diffusion of Zr along the (11-21)[1-100] symmetric tilt GB in hcp Ru; DFT-PBEsol (remark: the same calculation in r2SCAN missed its lab check); Zr_Ru–V_Ru pair migration barrier along [1-100]: 2.05 eV; Zr_Ru–V_Ru pair migration barrier along [11-2-6]: 2.05 eV